First-principles data

Task: estimate the HSE06 on r2SCAN geometries result for an extra Co atom in hydrogenated amorphous silicon nitride (SiN:H) with 20% H (Fermi level at mid-gap) (remark: not checked against measurements; the glass is a bond-switching model; no lower charge was tried).
Answer: energetically favored charge state 1 e

Task: estimate the HSE06 on r2SCAN geometries result for a Zn atom (bonded to 4 O; 3.22 Å from the defect) at an O vacancy holding two H (charge 0; as two H on metals; the missing O was bonded to 2 In and 2 Zn; nearest metals Zn at 2.0 Å, In at 2.1 Å, In at 2.2 Å, Zn at 2.5 Å and Zn at 3.4 Å) in a-In–Ga–Zn–O with cation ratio In:Ga:Zn = 2:1:1 (remark: such values missed their lab check; a learned potential made the glass).
Answer: ⁶⁷Zn NMR quadrupolar coupling parameter C_Q 15.1 MHz